{"compound": "ordered Mg0.5Cd0.5Se0.5Te0.5", "space_group": "R3m, rhombohedral", "method": "MS0", "cell volume per atom [A^3/atom]": 31}
{"compound": "ordered TaPTe0.75Se0.25", "space_group": "C2, monoclinic", "method": "r²SCAN", "cell volume per atom [A^3/atom]": 19}
{"compound": "GaCoBa2", "space_group": "R3m, rhombohedral", "system": "-0.5% uniaxial strain parallel to [11-20]", "method": "r²SCAN", "average lateral strain [%]": 0.209}
{"compound": "ordered LiSe0.75S0.25", "space_group": "P3m1, trigonal", "system": "[0001], [11-20] shear strain component = +1.8%", "method": "PBEsol", "remark": "without LO-TO splitting", "maximum zone-center phonon frequency (no LO-TO splitting) [1/cm]": 343}
{"compound": "Al4Pt4VTa3", "space_group": "P-43m, cubic", "method": "HSE06", "cell volume per atom [A^3/atom]": 18}
{"compound": "SnZnSc2N4", "space_group": "Pm, monoclinic", "method": "PBEsol", "bulk modulus B0 [GPa]": 138}
{"compound": "V3Cr2", "space_group": "Fmmm", "method": "r2SCAN-L", "density of electronic states g(E) within roughly 0.4 eV on either side of the Fermi level [states/eV per atom]": 1.222}
{"compound": "Sn3Ge2SiN8", "space_group": "R3m", "system": "at 6 GPa", "method": "r²SCAN", "volume change [%]": -2.514}
{"compound": "ScSbSe3", "space_group": "P21/m", "method": "PET-OMat-S (machine-learned potential)", "bulk modulus B0 [GPa]": 23}
{"compound": "ordered Ga0.2Al0.8P0.4As0.6", "space_group": "Imm2, orthorhombic", "method": "PBEsol", "Voigt–Reuss–Hill shear modulus [GPa]": 42.79, "isotropic Young's modulus in the Voigt–Reuss–Hill (VRH) scheme [GPa]": 108.4, "νH": 0.267, "estimated Vickers hardness (empirical correlation) [GPa]": 6.462, "polycrystalline longitudinal sound velocity [km s⁻¹]": 6.165}
{"compound": "ZnPdLa2As2O2", "space_group": "P-4m2, tetragonal", "method": "HSEsol+SOC", "calculated bandgap energy [eV]": 0.0}
{"compound": "ZrVBr6", "space_group": "P-31m", "system": "at 1.5 GPa", "method": "HSE06+D3(BJ)", "calculated bandgap energy [eV]": 2.3}